formula	symmetry	system	theory	remark	result
initially bare Cu(110), then modified (added Cl: 8.4 per nm²)	-	recoil ejection of CuCl from the surface, kick along the outward normal to the group CuCl as a whole with ligands that it shared with its neighbours, which has 7 Cu-Cu, 1 Cu-Cl and 2 Cl-Cu bonds to the surface and whose Cu lies 1.82 Å below the highest atom, 0.72 nm² cell at 0 K	r2SCAN+rVV10 on r2SCAN geometries	the same calculation in r2SCAN missed its lab check on differences between elements' cohesive energies	single-point removal energy of neutral CuCl with no geometry optimization 4.48 eV
indium gallium oxide (amorphous, 3 In per 1 Ga)	-	O atom (neighbours Ga at 1.97 Å (which has 5 O), Ga at 2.05 Å (6 O), In at 2.33 Å (6 O), In at 2.33 Å (6 O)), sample 6, generated by quenching, no defect introduced	HSE06 ΔSCF on r2SCAN geometries	not checked against measurements; a learned potential made the glass	E_B(O 1s) − ⟨E_B(O 1s, defect-free film)⟩ -0.47 eV
zinc blende carborundum	-	arsenic at the carbon position (As_C), q = +1	PBEsol (partly with r2SCAN force constants) + T-matrix	not checked against measurements; the defect's scattering is probably a little low; a charged defect's resonance can depend on the cell's size	lowest resonance frequency of phonon scattering from scattering phase shifts, sharp and broad resonances alike 5.1 THz
amorphous In2O3	-	O atom (neighbours In at 2.11 Å (which has 6 O), In at 2.21 Å (5 O), In at 2.29 Å (5 O), In at 2.38 Å (4 O); 2.97 Å from the defect) at an O vacancy holding one H (charge -1; as H on metal; the missing O was bonded to 4 In; nearest metals In at 1.9 Å, In at 2.2 Å, In at 2.4 Å, In at 2.4 Å and In at 3.4 Å)	LAK on r2SCAN geometries	such values missed their lab check; a learned potential made the glass; it may ionize in a larger cell; metals trap two of the electrons, and in HSE06 such forms are almost never as stable as charge +1; includes a lasting rearrangement of the glass	¹⁷O quadrupole coupling constant (C_Q) 1.83 MHz; quadrupolar asymmetry 0.49
elementary step Ir(acac)(CO)2* → Ir(acac)(CO)* + CO* on an Ir(100) slab	-	acac: acetylacetonate	RPBE//rev-vdW-DF2	this method puts whole depositions too far uphill	reaction energy relative to isolated adsorbed species, without coadsorbate interactions -0.72 eV
gallium zinc oxide (amorphous, 1 Ga per 2 Zn)	-	Zn atom (bonded to 4 O; to 5 O without the defect; 2.21 Å from the defect) at an O vacancy (charge 0; the missing O was bonded to 1 Ga and 3 Zn; nearest metals Ga at 1.4 Å, Zn at 1.6 Å, Zn at 2.2 Å, Zn at 2.3 Å and Zn at 3.2 Å)	LAK on r2SCAN geometries	such values missed their lab check; a learned potential made the glass	⁶⁷Zn quadrupole coupling constant (C_Q) -29.0 MHz
CHCHCH on η2-CuAl(001) with mixed Al/Cu termination (cell axes ordered b < c < a)	-	-	rev-vdW-DF2	-	adsorbate net charge from Bader charge analysis -1.85 e; work function change upon adsorption at one adsorbate per 1.23 nm² -0.09 eV; highest adsorbate normal-mode frequency (harmonic approximation) 2985 cm⁻¹
a-SiO2 (4.1 OH/nm²)	-	band of the Si-O stretch of O bonded to Hf and Si (mixed with the symmetric Hf-O stretch of O bonded to Hf and Si; the higher in wavenumber of 2 such; one mode per cell) at the reacting site after the step O-H* + O-HfBr3* → (O)2HfBr2* + HBr (earlier: HfBr4 binds at O-H and loses Br as HBr), 1.5 nm² supercell	PBEsol	not checked against measurements; one small patch, and a learned potential made the glass; the product may have lower forms; rough, from few k-points	in-plane IR intensity per cell (x + y) 250 km/mol
ScAl7N8	Cm	Ce on Sc's site, an ordered alloy	DD-RSH-CAM	-	nearest-neighbor Ce-N distance (charge state +1) 2.13 angstrom; distance of the Ce atom from the lattice site, charge +1 0.02 angstrom; nearest-neighbor Ce-N distance (charge state 0) 2.23 angstrom; distance of the Ce atom from the lattice site, charge 0 0.05 angstrom
a-InGaZnO (In:Ga:Zn = 2:3:1)	-	Ga atom (bonded to 4 O at 1.83 to 1.87 Å), sample 6, generated by quenching, no defect introduced	r²SCAN	such values missed their lab check; a learned potential made the glass	⁷¹Ga quadrupole coupling C_Q (eQV_zz/h) 7.3 MHz; quadrupolar asymmetry 0.76
thermal ALD of Mo2N on Mo/N-terminated β-Mo2N(001) from Mo((CH3)3CN)2(N(CH3)2)2, then (CH3)3CNH2	-	doses: 10 Pa for 2 s then 100 Pa for 10 s, with 5 s purges	a mean-field microkinetic model on RPBE//rev-vdW-DF2 (worse than guessing on published processes)	this model missed its lab check; the model lacks some of a nitride's states, so a lack of growth may be false; the model has no sink for the precursor's carbon, so any that stays limits growth; saturation is unsure, as dense layers rebuild the surface; no growth of Mo2N, with solid Mo2C favoured; that may be false, as this functional puts deposition too far uphill	net Mo loading per cycle at T = 300 °C 0.00 atoms/nm²; net N loading per cycle at T = 300 °C 0.00 atoms/nm²; net Mo loading per cycle at T = 400 °C 0.00 atoms/nm²; net N loading per cycle at T = 400 °C 0.00 atoms/nm²
NaCl-type MgO–ZnO superlattice with (111) orientation	-	2/2 cation-plane sequence, zero-stress R-3m monodomain, pseudocubic convention a ≤ b ≤ c, fixed-strain response at 0 K	PBEsol	not checked against measurements; r2SCAN+rVV10 misses the rise in permittivity seen in real (Be,Mg)O films	secant permittivity along the layer normal between ±1 MV/cm 14.7; induced polarization P_ind (1 MV/cm, E ⊥ layers) 1.21 μC/cm2; energy stored per unit volume at 1 MV/cm along the layer normal 0.60 J/cm³
the aqueous equilibrium [ScF2(H2O)4]⁺ ⇌ [ScF2(OH)(H2O)3] + H⁺	-	-	ωB97M-V/SMD//B3LYP-D4 with no outer waters and a literature proton hydration energy	this method missed its lab check; the method's mean absolute error on like measurements is 4.1 log units	acid dissociation constant (pKa) at 25 °C 4.4; standard reaction Gibbs energy at 25 °C 25.1 kJ/mol
indium zinc oxide (amorphous, 1 In per 5 Zn)	-	Zn atom (bonded to 4 O; to 5 O without the defect; 2.95 Å from the defect) at an O vacancy holding one H (charge -1; as H on metal; the missing O was bonded to 2 In and 1 Zn; nearest metals In at 1.7 Å, Zn at 1.8 Å, In at 2.6 Å, Zn at 2.8 Å and In at 3.0 Å)	r²SCAN	not checked against measurements; a learned potential made the glass; it may ionize in a larger cell; metals trap two of the electrons, and in HSE06 such forms are almost never as stable as charge +1; without the cell's charged background, about 0.2 eV higher per unit of positive charge; with the core hole its sign may differ	Zn 1s XPS binding energy shift (initial-state approximation) referenced to the mean of all Zn sites in the defect-free film -0.51 eV; initial-state zinc 1s core-electron binding energy minus that of the same atom without the defect -0.03 eV
the gas-phase protolysis NbH3Cp2 + N2H4 → NbH2(NH2NH)Cp2 + H2	-	-	PBE0-D3(BJ)//ωB97X-D3(BJ)	the same calculation in ωB97M-V missed its lab check on transition metals' reaction enthalpies	enthalpy of reaction at 298 K 37.0 kJ/mol
cubic gold (Au)	Fm-3m	Au-site Ir impurity at the 60° dislocation (b = 1/2⟨110⟩), Burgers vector b = 1/2⟨110⟩, ξ = ⟨110⟩, glide on (111), linear defect density of 1 per 8.7 Å	RPBE on PBEsol geometries	the same calculation in r2SCAN missed its lab check in other metals	E_b to the dislocation, positive if attractive 0.07 eV
cubic BAs	F-43m	interstitial H, net spin 0 μB at charge +1 and 1 μB at charge 0	HSE06 + one-dimensional multiphonon theory	other routes probably dominate; such values missed their lab check badly, and real capture can be far faster	direct multiphonon-emission cross section for valence-band hole capture at 300 K, q = 0 2.5e-20 cm²; direct multiphonon-emission cross section for valence-band hole capture at 150 K, q = 0 3.8e-21 cm²; direct multiphonon-emission cross section for valence-band hole capture at 450 K, q = 0 1.3e-19 cm²; nonradiative hole capture coefficient at 300 K, direct multiphonon emission, for a centre initially in charge state 0 4.3e-13 cm³/s; activation energy of the hole capture cross section near 300 K for charge state 0 0.10 eV
gas-phase ion-pair formation e⁻ + Hf(CF3)(NMe2)3 → Hf(NMe2)3⁺ + CF3⁻ + e⁻	-	-	B2GP-PLYP-D3(BJ)//ωB97X-D3(BJ)	not checked against measurements	thermochemical threshold at 0 K 7.29 eV
magnesium monoxide (MgO)	-	sodium-boron pair (Na_Mg–B_Mg), charge +1, spin 1/2, about C1 symmetry, nucleus: O with 4 Mg at 2.02 to 2.15 Å and 1 Na at 2.27 Å, with the most spin	r2SCAN on HSE06 geometries	in a test radical the isotropic part was over 25% off the all-electron value	¹⁷O Fermi contact term -72.6 MHz; axial component of the ¹⁷O hyperfine tensor, (A∥ − A_iso)/2 -97.8 MHz
amorphous Ga-Zn oxide (Ga:Zn = 5:1)	-	O atom (bonded to 3 Ga; 2.95 Å from the defect) at an O vacancy (charge 0; the missing O was bonded to 2 Ga and 1 Zn; nearest metals Ga at 1.2 Å, Ga at 1.6 Å, Zn at 2.5 Å, Ga at 3.1 Å and Ga at 3.3 Å)	HSE06 on r2SCAN geometries	such values missed their lab check; a learned potential made the glass	¹⁷O quadrupole coupling constant (C_Q) 5.62 MHz
CH3CHCHC(a) → CH3CCHC(a) + H(a) on CoSi2(110)-Co/Si	-	-	rev-vdW-DF2	not checked against measurements	reaction energy relative to isolated adsorbed species, without coadsorbate interactions 0.06 eV
added Y atom in a-W36Si14N50	-	initial guess: largest voids, structure relaxed, mean across sites	r²SCAN	this method missed its lab check; a learned potential made the glass; some hops don't start from their lowest state; single hops understate the barrier to diffusion	lowest barrier for a single hop 1.83 eV
baddeleyite (zirconium oxide)	-	silicon-chlorine pair (Si_Zr–Cl_O), charge 0, spin 1/2, on the O site with 3 Zr at a mean 2.09 Å, about C1 symmetry, nucleus: Zr with 7 O at 2.05 to 2.32 Å, 5.65 Å from the atom with the most spin	DD-PBE0 on HSE06 geometries	hardly checked against measurements for such a metal; this charge is never the stable one; much of the isotropic part may be the PAW potential's error; the isotropic part is numerically unsure by about 3 MHz; the orbital term is left out, and may be large; the isotropic part lacks core polarization	⁹¹Zr Fermi contact term A_iso -6.63 MHz
the reaction CCHCHCC* → CHCHC* + C2* on Al-terminated D023-ZrAl3(110)	-	-	optB88-vdW//rev-vdW-DF2	not checked against measurements	reaction energy relative to isolated adsorbed species, without coadsorbate interactions 0.47 eV